Formula; Case; Method; Surface deformation energy [eV]; Energy cost of distorting the adsorbate from its free geometry to its adsorbed geometry [eV]; ΔE_int of the deformed adsorbate and slab [eV]; Nonlocal dispersion contribution to the adsorption energy [eV]
WF6 adsorbed on chlorinated monoclinic HfO2(-111), with 2.3 terminal Cl and 6.9 bridging Cl per nm²; coverage 0.76 per nm², intact; r2SCAN+rVV10; 0.00; 0.00; -0.32; -0.24